Computed values

Calculations on TiCoB (Pnma) with r2SCAN yield a V/N of 10.2 Å³/atom.

With r2SCAN, we obtain for B5 Nb1 Sc2 (Cmcm) a bulk modulus of 218 GPa.

Calculations on Au2 Sn2 Sr1 (112) (P4/nmm) with r2SCAN yield an E$_{vac}$ − E$_{F}$ of 3.95 eV.

With r2SCAN with the coupling to phonons, we obtain for HfZr5N6 (C2/m) a r2SCAN Sommerfeld coefficient of 16.34 mJ/(mol K²).

With r2SCAN, we obtain for Cs2 Cu1 S1 Te3 V1 (P-1) a r2SCAN-BTE phonon thermal conductivity at 300 K, maximised over all directions of 0.40 W/(m K).

With r2SCAN+U, we obtain for O4 Ta1 Ti1 (Cmmm) a theoretical density of 7.07 g/cm³.

Calculations on Ge2 O10 Ti3 (Cmm2) with HSE06 yield a total magnetic moment per atom of 0.00 μB/atom.

Calculations on K1 O4 Re1 (I4$_{1}$/amd) with r2SCAN yield an E$_{f}$ of -2.02 eV per atom. In the lab, K1 O4 Re1 (I41/a) shows a formation enthalpy of -1104 kJ/mol (298 K).

With r2SCAN+rVV10, we obtain for Al1 Sb1 (010) (Pbam) a VBM depth below vacuum of 5.14 eV. In experiments on Al1 Sb1 (phase not stated), the ionisation energy is 5.22 eV (photothreshold).

With r2SCAN, harmonic, we obtain for F6 Li2 Sn1 (P-31m) (element: Sn) a single-axis r.m.s. atomic displacement √⟨u²⟩ of Sn at T = 298 K (r2SCAN meta-GGA) of 0.072 Å.

Calculations on Fe2 O3 Zn1 (F222) with r2SCAN+U yield a shear modulus G of 22 GPa and an E-modulus of 62 GPa.

Calculations on S3 Sn13 Te10 (R3) (temperature: 300, bands: hse06, carriers: holes, doping: 19) with strained cells' stresses (r2SCAN+rVV10) yield a P-wave modulus M as provided to AMSET of 60 GPa.

With r2SCAN, we obtain for Al3 Ge2 Re1 Ru2 (104) (P4mm) an E$_{surf}$ of 2.07 J/m2.

Calculations on Cu3 Gd2 Mn2 Ni5 (Cmcm) with r2SCAN yield an E$_{f}$ of -0.26 eV per atom.

With r2SCAN, we obtain for Ga1 Mg1 Rh1 Zr1 (F-43m) an E$_{f}$ of -0.59 eV per atom.

Calculations on K4ZnSeS2 (P21) with HSE06 yield a V/N of 30.1 Å³/atom.